DFT results

At the GGA-PBEsol level, FO7Sb3 (space group Cmmm, #65) (under biaxial strain of +2% in the (010) plane) shows a D(E) averaged from about 0.4 eV below to about 0.4 eV above EF of 0.141 states/eV per atom.